DFT results

When an isolated system of one neutral rhodium atom and one neutral tantalum atom (lowest-energy electronic solution found, vs. two non-interacting atoms) is calculated with scalar-relativistic PBE0 (remark: not checked against measurements; lacks spin-orbit coupling, which matters here), the interaction potential at an internuclear distance of 1.8 Å is -2.103 eV and the interaction potential at an internuclear distance of 2 Å is -3.884 eV.

When an isolated system of one neutral potassium atom and one neutral rhodium atom (lowest-energy electronic solution found, vs. two non-interacting atoms) is calculated with scalar-relativistic MP2 (remark: not checked against measurements; less sure, as one determinant describes the pair poorly), the interaction potential at an internuclear distance of 0.3 Å is 6006.6 eV and the interaction potential at an internuclear distance of 2.2 Å is -0.492 eV.

We ran scalar-relativistic CCSD(T) on an isolated pair of neutral B and Sn atoms (lowest electronic state found, relative to the separate atoms) (remark: not checked against measurements) and found that its interaction potential at an internuclear distance of 0.4 Å is 993.9 eV, its interaction potential at an internuclear distance of 0.45 Å is 737.3 eV, its interaction potential at an internuclear distance of 0.5 Å is 557.4 eV, its interaction potential at an internuclear distance of 0.6 Å is 321.0 eV, its interaction potential at an internuclear distance of 0.7 Å is 188.4 eV and its interaction potential at an internuclear distance of 0.8 Å is 114.6 eV.

When an isolated system of one neutral iron atom and one neutral zirconium atom (lowest-energy electronic solution found, vs. two non-interacting atoms) is calculated with scalar-relativistic MP2 (remark: not checked against measurements), the interaction potential at an internuclear distance of 0.8 Å is 287.1 eV, the interaction potential at an internuclear distance of 0.9 Å is 160.3 eV, the interaction potential at an internuclear distance of 1 Å is 90.13 eV, the interaction potential at an internuclear distance of 1.1 Å is 49.05 eV and the interaction potential at an internuclear distance of 1.4 Å is -0.561 eV.

We ran scalar-relativistic LDA on an isolated system of one neutral helium atom and one neutral bromine atom (lowest-energy electronic solution found, vs. two non-interacting atoms) (remark: not checked against measurements) and found that its interaction potential at an internuclear distance of 2.2 Å is 0.064 eV, its interaction potential at an internuclear distance of 2.4 Å is -0.008 eV, its interaction potential at an internuclear distance of 2.6 Å is -0.030 eV and its interaction potential at an internuclear distance of 2.8 Å is -0.032 eV.

We ran scalar-relativistic ωB97M-V on an isolated neutral Hg–Hg atom pair (lowest-energy electronic solution found, vs. two non-interacting atoms) (remark: not checked against measurements) and found that its interaction potential at an internuclear distance of 2.8 Å is 0.194 eV and its interaction potential at an internuclear distance of 3 Å is 0.048 eV.

When an isolated system of one neutral germanium atom and one neutral selenium atom (lowest-energy electronic solution found, vs. two non-interacting atoms) is calculated with scalar-relativistic Hartree-Fock (remark: not checked against measurements), the interaction potential at an internuclear distance of 2 Å is -2.512 eV.

We ran scalar-relativistic CCSD(T) on an isolated neutral Cr–Cr atom pair (lowest-energy electronic solution found, vs. two non-interacting atoms) (remark: not checked against measurements) and found that its interaction potential at an internuclear distance of 0.6 Å is 527.5 eV, its interaction potential at an internuclear distance of 0.7 Å is 275.2 eV, its interaction potential at an internuclear distance of 0.8 Å is 150.2 eV, its interaction potential at an internuclear distance of 0.9 Å is 84.45 eV, its interaction potential at an internuclear distance of 1 Å is 47.10 eV and its interaction potential at an internuclear distance of 1.1 Å is 24.89 eV.

When an isolated system of one neutral tin atom and one neutral xenon atom (lowest-energy electronic solution found, vs. two non-interacting atoms) is calculated with scalar-relativistic Hartree-Fock (remark: not checked against measurements), the interaction potential at an internuclear distance of 2.4 Å is 2.694 eV, the interaction potential at an internuclear distance of 2.6 Å is 1.430 eV, the interaction potential at an internuclear distance of 2.8 Å is 0.761 eV, the interaction potential at an internuclear distance of 3 Å is 0.405 eV and the interaction potential at an internuclear distance of 3.25 Å is 0.182 eV.

We ran scalar-relativistic MP2 on an isolated system of one neutral oxygen atom and one neutral silver atom (lowest-energy electronic solution found, vs. two non-interacting atoms) (remark: not checked against measurements) and found that its interaction potential at an internuclear distance of 0.5 Å is 760.5 eV, its interaction potential at an internuclear distance of 0.6 Å is 413.0 eV, its interaction potential at an internuclear distance of 0.7 Å is 232.5 eV, its interaction potential at an internuclear distance of 0.8 Å is 136.4 eV, its interaction potential at an internuclear distance of 0.9 Å is 82.19 eV and its interaction potential at an internuclear distance of 1 Å is 49.87 eV.

When an isolated system of one neutral beryllium atom and one neutral lutetium atom (lowest-energy electronic solution found, vs. two non-interacting atoms) is calculated with scalar-relativistic LDA (remark: not checked against measurements), the interaction potential at an internuclear distance of 1.6 Å is 3.627 eV, the interaction potential at an internuclear distance of 1.8 Å is 1.467 eV, the interaction potential at an internuclear distance of 2 Å is 0.067 eV, the interaction potential at an internuclear distance of 2.2 Å is -0.557 eV and the interaction potential at an internuclear distance of 2.4 Å is -0.890 eV.

We ran scalar-relativistic Hartree-Fock on an isolated system of one neutral palladium atom and one neutral rhenium atom (lowest-energy electronic solution found, vs. two non-interacting atoms) (remark: not checked against measurements) and found that its interaction potential at an internuclear distance of 0.9 Å is 405.7 eV and its interaction potential at an internuclear distance of 1 Å is 245.9 eV.

When an isolated system of one neutral carbon atom and one neutral phosphorus atom (lowest-energy electronic solution found, vs. two non-interacting atoms) is calculated with scalar-relativistic CCSD(T) (remark: not checked against measurements), the interaction potential at an internuclear distance of 1.3 Å is -2.329 eV and the interaction potential at an internuclear distance of 1.4 Å is -4.249 eV.

We ran scalar-relativistic r2SCAN on an isolated system of one neutral rubidium atom and one neutral cadmium atom (lowest-energy electronic solution found, vs. two non-interacting atoms) (remark: not checked against measurements) and found that its interaction potential at an internuclear distance of 0.7 Å is 894.1 eV, its interaction potential at an internuclear distance of 0.8 Å is 546.3 eV, its interaction potential at an internuclear distance of 0.9 Å is 334.3 eV, its interaction potential at an internuclear distance of 1 Å is 209.9 eV, its interaction potential at an internuclear distance of 1.1 Å is 136.2 eV and its interaction potential at an internuclear distance of 1.2 Å is 90.82 eV.

When an isolated pair of neutral P and Te atoms (lowest electronic state found, relative to the separate atoms) is calculated with scalar-relativistic PBE0 (remark: not checked against measurements), the interaction potential at an internuclear distance of 0.25 Å is 8244.3 eV, the interaction potential at an internuclear distance of 0.3 Å is 5504.9 eV, the interaction potential at an internuclear distance of 0.35 Å is 3789.1 eV, the interaction potential at an internuclear distance of 0.4 Å is 2664.9 eV, the interaction potential at an internuclear distance of 0.45 Å is 1929.4 eV and the interaction potential at an internuclear distance of 0.5 Å is 1439.2 eV.

We ran scalar-relativistic LDA on an isolated system of one neutral bromine atom and one neutral platinum atom (lowest-energy electronic solution found, vs. two non-interacting atoms) (remark: not checked against measurements) and found that its interaction potential at an internuclear distance of 0.35 Å is 9298.8 eV, its interaction potential at an internuclear distance of 0.4 Å is 6394.4 eV, its interaction potential at an internuclear distance of 0.45 Å is 4507.8 eV, its interaction potential at an internuclear distance of 0.5 Å is 3206.9 eV, its interaction potential at an internuclear distance of 0.6 Å is 1686.0 eV and its interaction potential at an internuclear distance of 0.7 Å is 958.0 eV.

When an isolated pair of neutral Li and Bi atoms (lowest electronic state found, relative to the separate atoms) is calculated with scalar-relativistic CCSD(T) (remark: not checked against measurements; lacks spin-orbit coupling, which matters here), the interaction potential at an internuclear distance of 2.2 Å is -0.689 eV and the interaction potential at an internuclear distance of 2.4 Å is -1.171 eV.

We ran scalar-relativistic CCSD(T) on an isolated pair of neutral Te and Ta atoms (lowest electronic state found, relative to the separate atoms) (remark: not checked against measurements; lacks spin-orbit coupling, which matters here) and found that its interaction potential at an internuclear distance of 1.8 Å is 7.603 eV, its interaction potential at an internuclear distance of 2 Å is 0.110 eV and its interaction potential at an internuclear distance of 2.2 Å is -2.929 eV.

We ran scalar-relativistic CCSD(T) on an isolated system of one neutral lithium atom and one neutral indium atom (lowest-energy electronic solution found, vs. two non-interacting atoms) (remark: not checked against measurements) and found that its interaction potential at an internuclear distance of 2.4 Å is -0.547 eV.

When an isolated system of one neutral chromium atom and one neutral tantalum atom (lowest-energy electronic solution found, vs. two non-interacting atoms) is calculated with scalar-relativistic LDA (remark: not checked against measurements; lacks spin-orbit coupling, which matters here), the interaction potential at an internuclear distance of 1 Å is 115.1 eV, the interaction potential at an internuclear distance of 1.1 Å is 65.12 eV, the interaction potential at an internuclear distance of 1.2 Å is 35.27 eV, the interaction potential at an internuclear distance of 1.3 Å is 17.38 eV, the interaction potential at an internuclear distance of 1.4 Å is 6.930 eV and the interaction potential at an internuclear distance of 1.5 Å is 1.139 eV.

When an isolated system of one neutral potassium atom and one neutral tellurium atom (lowest-energy electronic solution found, vs. two non-interacting atoms) is calculated with scalar-relativistic PBE0 (remark: not checked against measurements), the interaction potential at an internuclear distance of 0.25 Å is 10195.0 eV, the interaction potential at an internuclear distance of 0.3 Å is 6711.4 eV, the interaction potential at an internuclear distance of 0.35 Å is 4528.2 eV, the interaction potential at an internuclear distance of 0.4 Å is 3183.5 eV, the interaction potential at an internuclear distance of 0.45 Å is 2317.6 eV and the interaction potential at an internuclear distance of 0.5 Å is 1739.9 eV.

When an isolated system of one neutral vanadium atom and one neutral lutetium atom (lowest-energy electronic solution found, vs. two non-interacting atoms) is calculated with scalar-relativistic PBE0 (remark: not checked against measurements), the interaction potential at an internuclear distance of 0.7 Å is 619.0 eV, the interaction potential at an internuclear distance of 0.8 Å is 354.4 eV, the interaction potential at an internuclear distance of 0.9 Å is 206.2 eV, the interaction potential at an internuclear distance of 1 Å is 123.6 eV, the interaction potential at an internuclear distance of 1.1 Å is 76.21 eV and the interaction potential at an internuclear distance of 1.2 Å is 47.59 eV.

We ran scalar-relativistic MP2 on an isolated system of one neutral argon atom and one neutral indium atom (lowest-energy electronic solution found, vs. two non-interacting atoms) (remark: not checked against measurements) and found that its interaction potential at an internuclear distance of 0.3 Å is 6178.8 eV, its interaction potential at an internuclear distance of 0.35 Å is 4201.7 eV, its interaction potential at an internuclear distance of 0.4 Å is 2945.4 eV, its interaction potential at an internuclear distance of 0.45 Å is 2136.5 eV, its interaction potential at an internuclear distance of 0.5 Å is 1592.9 eV and its interaction potential at an internuclear distance of 0.6 Å is 941.5 eV.

When an isolated pair of neutral Al and Cu atoms (lowest electronic state found, relative to the separate atoms) is calculated with scalar-relativistic MP2 (remark: not checked against measurements), the interaction potential at an internuclear distance of 0.5 Å is 744.0 eV, the interaction potential at an internuclear distance of 0.6 Å is 430.6 eV, the interaction potential at an internuclear distance of 0.7 Å is 259.1 eV, the interaction potential at an internuclear distance of 0.8 Å is 152.3 eV, the interaction potential at an internuclear distance of 0.9 Å is 89.78 eV and the interaction potential at an internuclear distance of 1 Å is 54.55 eV.

When an isolated system of one neutral palladium atom and one neutral lutetium atom (lowest-energy electronic solution found, vs. two non-interacting atoms) is calculated with scalar-relativistic LDA (remark: not checked against measurements), the interaction potential at an internuclear distance of 0.8 Å is 619.2 eV, the interaction potential at an internuclear distance of 0.9 Å is 362.0 eV, the interaction potential at an internuclear distance of 1 Å is 215.5 eV, the interaction potential at an internuclear distance of 1.1 Å is 130.3 eV, the interaction potential at an internuclear distance of 1.2 Å is 79.12 eV and the interaction potential at an internuclear distance of 1.3 Å is 47.49 eV.

When an isolated neutral Ni–Ni atom pair (lowest-energy electronic solution found, vs. two non-interacting atoms) is calculated with scalar-relativistic LDA (remark: not checked against measurements), the interaction potential at an internuclear distance of 0.6 Å is 621.9 eV, the interaction potential at an internuclear distance of 0.7 Å is 351.8 eV, the interaction potential at an internuclear distance of 0.8 Å is 209.7 eV, the interaction potential at an internuclear distance of 0.9 Å is 123.9 eV, the interaction potential at an internuclear distance of 1 Å is 72.58 eV and the interaction potential at an internuclear distance of 1.1 Å is 41.47 eV.

We ran scalar-relativistic CCSD(T) on an isolated system of one neutral iron atom and one neutral tellurium atom (lowest-energy electronic solution found, vs. two non-interacting atoms) (remark: not checked against measurements; less sure, as one determinant describes the pair poorly) and found that its interaction potential at an internuclear distance of 1.1 Å is 104.2 eV and its interaction potential at an internuclear distance of 1.2 Å is 66.78 eV.

When an isolated neutral Ba–Ba atom pair (lowest-energy electronic solution found, vs. two non-interacting atoms) is calculated with scalar-relativistic ωB97M-V (remark: not checked against measurements), the interaction potential at an internuclear distance of 2.4 Å is 3.851 eV, the interaction potential at an internuclear distance of 2.6 Å is 2.149 eV, the interaction potential at an internuclear distance of 2.8 Å is 1.358 eV, the interaction potential at an internuclear distance of 3 Å is 1.005 eV and the interaction potential at an internuclear distance of 3.25 Å is 0.843 eV.

When an isolated system of one neutral krypton atom and one neutral niobium atom (lowest-energy electronic solution found, vs. two non-interacting atoms) is calculated with scalar-relativistic LDA (remark: not checked against measurements), the interaction potential at an internuclear distance of 0.3 Å is 9243.0 eV, the interaction potential at an internuclear distance of 0.35 Å is 6159.6 eV, the interaction potential at an internuclear distance of 0.4 Å is 4303.1 eV, the interaction potential at an internuclear distance of 0.45 Å is 3139.8 eV, the interaction potential at an internuclear distance of 0.5 Å is 2260.2 eV and the interaction potential at an internuclear distance of 0.6 Å is 1215.6 eV.

We ran scalar-relativistic MP2 on an isolated system of one neutral calcium atom and one neutral tin atom (lowest-energy electronic solution found, vs. two non-interacting atoms) (remark: not checked against measurements) and found that its interaction potential at an internuclear distance of 0.7 Å is 594.7 eV, its interaction potential at an internuclear distance of 0.8 Å is 367.1 eV, its interaction potential at an internuclear distance of 0.9 Å is 239.2 eV, its interaction potential at an internuclear distance of 1 Å is 161.5 eV, its interaction potential at an internuclear distance of 1.1 Å is 111.1 eV and its interaction potential at an internuclear distance of 1.2 Å is 76.38 eV.

When an isolated system of one neutral oxygen atom and one neutral ruthenium atom (lowest-energy electronic solution found, vs. two non-interacting atoms) is calculated with scalar-relativistic ωB97M-V (remark: not checked against measurements), the interaction potential at an internuclear distance of 0.15 Å is 11501.5 eV, the interaction potential at an internuclear distance of 0.2 Å is 6732.4 eV, the interaction potential at an internuclear distance of 0.25 Å is 4205.5 eV, the interaction potential at an internuclear distance of 0.3 Å is 2739.4 eV, the interaction potential at an internuclear distance of 0.35 Å is 1860.1 eV and the interaction potential at an internuclear distance of 0.4 Å is 1313.2 eV.

When an isolated neutral Ta–Ta atom pair (lowest-energy electronic solution found, vs. two non-interacting atoms) is calculated with scalar-relativistic r2SCAN (remark: not checked against measurements), the interaction potential at an internuclear distance of 0.4 Å is 10117.7 eV, the interaction potential at an internuclear distance of 0.45 Å is 7050.3 eV, the interaction potential at an internuclear distance of 0.5 Å is 4958.7 eV, the interaction potential at an internuclear distance of 0.6 Å is 2517.3 eV, the interaction potential at an internuclear distance of 0.7 Å is 1343.8 eV and the interaction potential at an internuclear distance of 0.8 Å is 753.7 eV.